Simulation summary

[r2SCAN+rVV10] α-quartz SiO2(0001) slab terminated with 9.7 fluorine atoms per nm², etch step (*O)2SiF2 + HF(g) + HF(g) → (*O)SiF3 + *OH + HF(g) (HF breaking the Si-O back bond, with a second HF as the proton's relay), supercell cross-section 1.44 nm² (remark: one edge is a state of the slab's back): calculated thin-slab bandgap (before the etch step, surface states included) = 6.57 eV, calculated HOMO–LUMO gap of the thin slab after the step (including surface states, any gaseous product removed) = 6.56 eV
[HSE06-D3(BJ)//r2SCAN+rVV10] clean Si(111)-2×2 with adatoms, reaction H2O(g) → OH* + H* (dissociative adsorption; OH goes to the Si adatom and H to the Si rest atom) at an adatom and the nearest rest atom (bare Si and bare Si), slab area 1.54 nm² per cell (remark: its k-points omit Γ, so the gap may be too wide): calculated electronic gap of the thin slab model with its surface states prior to the reaction step = 1.12 eV, position of the slab's highest filled level on the vacuum scale prior to the reaction step = -5.25 eV, pre-reaction slab LUMO (vs. vacuum) = -4.13 eV, calculated transition-state bandgap of the thin slab with surface states included = 1.05 eV, calculated thin-slab E_g including surface states in the adsorbed-product state = 1.03 eV
[HSE06-D3(BJ)//r2SCAN+rVV10] NH2/NH-terminated a-Si3N4 (4.3 NH2 nm⁻², 4.3 NH nm⁻²), etch step (*N)3Si(NH2) + HF(g) + HF(g) → (*N)2SiF(NH2) + *NH + HF(g) (HF breaking the Si-N back bond, with a second HF as the proton's relay), scission of the 1.77 Å bond at the Si with starting Si-N bonds of 1.72, 1.75, 1.77 and 1.77 Å, in-plane cell area 1.16 nm² (remark: its edge-sharing tetrahedra may be unusually reactive; one patch of a glass that a learned potential made; one site of one small amorphous model; the surface is metastable, as it has a lower form): calculated HOMO–LUMO gap of the thin slab after the step (including surface states, any gaseous product removed) = 4.51 eV, highest occupied orbital energy ε_HOMO of the slab relative to E_vac (post-step, any volatile product removed) = -5.34 eV, slab LUMO energy vs. vacuum after reaction, with any gas-phase product removed = -0.83 eV
[HSE06-D3(BJ)//r2SCAN+rVV10] Cl/Ge(100)-(2×1) with Cl-Ge-Ge-Cl dimers, etch step (*Ge)2(*GeCl)GeCl + H2O(g) + H2O(g) → (*Ge)2(*GeCl)Ge(OH) + HCl(g) + H2O(g) (H2O replacing Cl, with a second H2O as the proton's relay), supercell cross-section 1.28 nm² (remark: its k-points omit Γ, so the gap may be too wide): calculated thin-slab bandgap (before the etch step, surface states included) = 1.69 eV, vacuum-referenced highest occupied eigenvalue of the slab prior to the step = -6.68 eV, E_LUMO (slab, before reaction, vs. vacuum) = -5.00 eV, calculated HOMO–LUMO gap of the thin slab after the step (including surface states, any gaseous product removed) = 1.69 eV, highest occupied orbital energy ε_HOMO of the slab relative to E_vac (post-step, any volatile product removed) = -6.58 eV, slab LUMO energy vs. vacuum after reaction, with any gas-phase product removed = -4.89 eV
[r2SCAN+rVV10] dimerized Si0.5Ge0.5(100)-(2×1) with all dimer atoms singly capped by hydrogen, etch step (*Ge)2(*GeH)SiH + HF(g) → (*Ge)(*GeH)SiHF + *GeH (HF breaking the Si-Ge back bond), reacting Si: initial d(Si-H) = 1.49 Å, d(Si-Ge) = 2.38, 2.39, 2.45 Å, 2.39 Å bond broken, 1.22 nm² supercell (remark: its k-points omit Γ, so the gap may be too wide; one random arrangement of the alloy): calculated thin-slab bandgap (before the etch step, surface states included) = 1.68 eV, calculated transition-state bandgap of the thin slab with surface states = 1.60 eV, calculated E_g of the thin slab with adsorbed products, surface states included = 1.75 eV
[HSE06-D3(BJ)//r2SCAN+rVV10] amorphous Si2N2O with 1.7 NH2, 3.4 OH and 3.4 NH per nm², etch step (*NH)2(*O)SiF + HF(g) + H2O(g) → (*NH)(*O)SiF2 + *NH2 + H2O(g) (HF breaking the Si-N back bond, with H2O as the proton's relay), at the Si that starts bonded to F at 1.59, O at 1.64, N at 1.69 and N at 1.71 Å, whose 1.71 Å bond breaks, 1.18 nm² cell (remark: its edge-sharing tetrahedra may be unusually reactive; one patch of a glass that a learned potential made; one site of one small amorphous model; the surface is metastable, as it has a lower form): calculated HOMO–LUMO gap of the thin slab after the step (including surface states, any gaseous product removed) = 5.14 eV, highest occupied orbital energy ε_HOMO of the slab relative to E_vac (post-step, any volatile product removed) = -6.17 eV, slab LUMO energy vs. vacuum after reaction, with any gas-phase product removed = -1.03 eV
[HSE06-D3(BJ)//r2SCAN+rVV10] OH-functionalized amorphous InGaZnO4 (6.9 groups/nm²), reaction O-H* + BCl3 → O-BCl2* + HCl (first ligand exchange), slab area 1.16 nm² per cell (remark: one patch of a glass that a learned potential made; other bonds change too; the saddle covers only part of the step): calculated transition-state bandgap of the thin slab with surface states included = 2.97 eV
[r2SCAN+rVV10] bare InP(110), reaction H2O(g) → OH* + H* (dissociative adsorption; OH goes to the In atom and H to the P atom) at two top atoms that surface each other across a trough (bare In and bare P), slab area 1.47 nm² per cell (remark: its k-points omit Γ, so the gap may be too wide): calculated electronic gap of the thin slab model with its surface states prior to the reaction step = 1.96 eV, calculated transition-state bandgap of the thin slab with surface states included = 1.93 eV, calculated thin-slab E_g including surface states in the adsorbed-product state = 1.89 eV
[HSE06-D3(BJ)//r2SCAN+rVV10] a-Al2O3 surface at a coverage of 7.2 F nm⁻², etch step HCl(g) → Cl (on 1 Al) + H (on 1 O) (HCl splitting its H-Cl bond, starting over Al and O), supercell cross-section 1.11 nm² (remark: one patch of a glass that a learned potential made; the surface is metastable, as it has a lower form): calculated thin-slab bandgap (before the etch step, surface states included) = 5.53 eV, vacuum-referenced highest occupied eigenvalue of the slab prior to the step = -9.28 eV, E_LUMO (slab, before reaction, vs. vacuum) = -3.74 eV, calculated transition-state bandgap of the thin slab with surface states = 5.57 eV
[r2SCAN+rVV10] bare GaN(10-10), etch step PF3(g) → F (on 1 Ga) + PF2 (on 1 Ga and 1 N) (PF3 breaking its P-F bond), 0.99 nm² cell (remark: the saddle covers only a later part of the step): calculated transition-state bandgap of the thin slab with surface states = 1.80 eV
[HSE06-D3(BJ)//r2SCAN+rVV10] bare anatase TiO2(101) slab, etch step SOCl2(g) → Cl (on 1 Ti) + SOCl (on 1 O and 1 Ti) (SOCl2 breaking its S-Cl bond), supercell cross-section 1.16 nm²: calculated thin-slab bandgap (before the etch step, surface states included) = 4.04 eV, vacuum-referenced highest occupied eigenvalue of the slab prior to the step = -8.58 eV, E_LUMO (slab, before reaction, vs. vacuum) = -4.54 eV, calculated transition-state bandgap of the thin slab with surface states = 3.40 eV, calculated E_g of the thin slab with adsorbed products, surface states included = 3.45 eV